DFT results

Ti_5 on the (101) face of α-cristobalite SiO$_2$, single silanol number 4.9 OH/nm² by r2SCAN+rVV10 (remark: this method missed its lab check; reactions weren't searched for, so a lower one may exist) → ΔE (surface-bond-breaking vs lowest-energy intact configuration) -5.56 eV